We ran r²SCAN with HSE06 band edges on the Sb_Sn defect in spinel tritin tetranitride (space group Fd3̄m) (site 16d at 0.5 0.5 0.5, in equilibrium with the phases into which the crystal would decompose) and found that its formation energy E_f of the defect with charge +1 for a Fermi level at the top of the valence band is -1.16 eV and its formation energy E_f of the defect with charge 0 for a Fermi level at the top of the valence band is 0.46 eV.